First-principles data

AM05 run on Ta4Nb2C3 in P31m finished: volume = 13.6 Å³ per atom
AM05 run on Ta2W3Mo4 in P-3m1 finished: formation energy = -0.12 eV per atom
PBEsol run on W2AlRh in Pmm2 finished: volume = 14.8 Å³ per atom
GW (G₀W₀@HSE06) run on ordered Sn0.25Si0.75 in R3m, (0001)-plane biaxial strain: -0.8% finished: calculated band gap = 0.71 eV